compound  symmetry  case  method  result
Ti4FeZn  P4/mmm  -  optB86b-vdW  density of states within about 0.4 eV of the Fermi energy 0.856 states/eV per atom
HfZr2Ag  P4/mmm  -  GGA-PBEsol  density of states within about 0.4 eV of the Fermi energy 0.832 states/eV per atom
Mg9InGa2  P4/mmm  silicon atom occupying a gallium lattice site, substitution level 1/8  r²SCAN  density of states within about 0.4 eV of the Fermi energy 0.371 states/eV per atom
Sn3Ge3Si  Imm2  -  r2SCAN+SOC  density of states within about 0.4 eV of the Fermi energy 0.059 states/eV per atom
V3P  I-4  -  HSEsol  density of states within about 0.4 eV of the Fermi energy 0.509 states/eV per atom
SrNi4O8  R-3m  beryllium atom occupying a nickel lattice site (site 1 of 2), substitution level 1/8  GGA-PBEsol  density of states within about 0.4 eV of the Fermi energy 0.522 states/eV per atom; spin polarisation of the electronic states near the Fermi level 28.34 %; net spin magnetic moment per cell 1.711 μB; highest spin moment of any atom 0.763 μB
TaTi3C4  Cmmm  neutral C interstitial, 32-atom cell  HSE  density of states within about 0.4 eV of the Fermi energy 0.181 states/eV per atom
SrCa5Ag6  P2/m  neutral calcium monovacancy (site 2 of 3), 24 atoms per supercell  HSE12s  density of states within about 0.4 eV of the Fermi energy 0.499 states/eV per atom